## Ge3NiO8Rb in C2, No. 5
PBE+U results
formation energy per atom: -1.9 eV per atom

## ZrSi3O8 in P-4m2, -3% biaxial strain in the (001) plane
DFT-PBEsol results
remark: doubtful
hole eff. mass (directional harmonic avg.): 1.788 m₀

## YAl2 in Fd-3m, on the lattice of LuAl2
DFT-r2SCAN results
lowest Γ-point phonon frequency excluding acoustic modes (imaginary reported as negative): 177.8 1/cm

## IrPtSi4Ti2 in Pm, No. 6, -0.5% uniaxial strain parallel to [010]
DFT-PBE results
N(E) within ~0.2 eV of EF: 0.455 states/eV per atom
E_strain: 0.130 meV atom⁻¹
axial stress under uniaxial loading (tensile positive): -0.625 GPa

## ordered Si0.5Ge0.3Sn0.2 in R3m, No. 160, +1.5% (0001) biaxial strain
DFT-PBE results
out-of-plane strain ε⊥ for the (0001) orientation: -0.611 %

## Bi2NbTe3 in P-3m1
rev-vdW-DF2 results
remark: doubtful: it relaxed to a cell whose proportions differ from the given one's by over 8%
calculated band gap: 0.0 eV

## theta-Al2O3, -0.8% uniaxial strain parallel to [010]
PET-OMat-S (machine-learned potential) results
E_strain: 0.702 meV atom⁻¹
axial stress under uniaxial loading (tensile positive): -2.882 GPa

## Br6Mg2Sn, free-standing 2D crystal, biaxial strain ε∥ = +1.5%
DFT-PBE results
ionisation energy: 6.5 eV

## ILaNaP in P4/mmm, No. 123, in the NaLaAsI lattice
PET-OMat-S (machine-learned potential) results
C44: 13.95 GPa
Poisson's ratio from the Hill-averaged bulk and shear moduli: 0.242
longitudinal sound velocity vl (polycrystalline): 3.855 km s⁻¹
polycrystalline transverse sound velocity: 2.249 km s⁻¹
Debye characteristic temperature from elastic data: 234.6 K

## As5Ga6P in Cm, No. 8, -0.75% (001) biaxial strain
DFT-PBE results
lattice constant a: 6.934 Å
cell parameter along the b axis: 12.01 Å
length of lattice vector c: 7.001 Å
density: 4.970 g/cm^3
average nearest-neighbor distance: 2.436 Å
shortest bond length from Ga to its first coordination sphere: 2.392 Å

## GaAlNP in Pmm2, +1% biaxial strain in the (010) plane
MACE-MPA-0 (machine-learned potential) results
E_strain: 1.759 meV atom⁻¹
mean in-plane normal stress in the tension-positive convention: 1.845 GPa

## CeLaRu4 in F-43m, No. 216, at 16 GPa
DFT-PBEsol results
remark: doubtful
N(E) within ~0.2 eV of EF: 0.860 states/eV per atom

## NaNdS2 in R-3m, No. 166, +0.5% (0001) biaxial strain
DFT-PBE results
magnetic moment per atom: 0.8 μB/atom

## GeSn2N4 in P21/m, +2% uniaxial strain along [001]
DFT-r2SCAN results
me*: 0.14 m₀

## fluorite-type PtGa2 in Fm-3m
DFT-PBEsol results
lowest Γ-point phonon frequency excluding acoustic modes (imaginary reported as negative): 168.0 1/cm

## Ge5Si9 in R3m, +0.75% uniaxial strain along [0001]
GFN1-xTB (tight binding) results
me*: 0.34 m₀

## ordered W0.25Mo0.75O3 in Pm, No. 6, -2.4% (001) biaxial strain
r2SCAN+rVV10 results
remark: without LO-TO splitting
highest-frequency Γ mode without LO–TO splitting: 1070 1/cm

## GeNbSiTi in Pmmm, No. 47
DFT-PBE results
formation energy per atom: -0.4 eV per atom

## AsGaInSb in P3m1, No. 156, +0.5% (0001) biaxial strain
DFT-PBE results
atomic volume: 30 A^3/atom

## TaNb3As2P2 in Pmm2, +2.4% uniaxial strain along [001]
DFT-r2SCAN results
lattice constant a: 3.361 Å
cell parameter along the b axis: 3.383 Å
length of lattice vector c: 11.88 Å
density: 8.252 g/cm^3
average nearest-neighbor distance: 2.566 Å
shortest bond length from Ta to its first coordination sphere: 2.539 Å

## Cr2WMoN4 in Cm, -1.2% biaxial strain in the (100) plane
DFT-PBE results
lattice constant a: 11.99 Å
cell parameter along the b axis: 2.763 Å
length of lattice vector c: 4.784 Å
density: 10.05 g/cm^3
average nearest-neighbor distance: 2.064 Å
shortest bond length from W to its first coordination sphere: 2.065 Å

## GeMg4O8Si in P3m1, No. 156, +2.25% (10-10) biaxial strain
DFT-PBEsol results
me*: 0.40 m₀

## ordered Ge0.75Si0.25 in R3m, No. 160, +2.4% (11-20) biaxial strain, out-of-plane dimension fixed
SevenNet-0 (machine-learned potential) results
lowest Γ-point phonon frequency excluding acoustic modes (imaginary reported as negative): 72.07 1/cm

## IrPd3Si4 in Pm, No. 6, +3% uniaxial strain parallel to [001]
DFT-r2SCAN results
N(E) within ~0.2 eV of EF: 0.235 states/eV per atom